Calculated properties

TiN(001)–amorphous Al₂O₃–TiN(001) junction with O added at an areal density of 5.2 nm⁻², Al atom (bonded to 4 O at 1.73 to 1.98 Å; 2.1 Å from the defect's centre; 3.6 Å into the amorphous Al2O3 from the electrode's outer plane) at an O vacancy (2.1 Å into the amorphous Al2O3 from the electrode's outer plane) in a stack by LAK ΔSCF on r2SCAN geometries (remark: atoms' shifts narrowly missed their lab check; one small model of the interface; the stack has a lower, rebuilt form; the oxide's binding energies are probably too high) => Al 2p XPS peak position in binding energy (E_F = 0, calibrated to one measured peak) 75.30 eV